DFT results

Formula; Symmetry; Case; Functional; Theoretical direct band gap [eV]
CsO3; P21/c; (100) surface, 11.6 Å film; LDA; 0.298
Be1 Se1 Te2 Zn2(11-20) slab; P3m1; slab thickness = 8.2 Å; HSE06; 2.898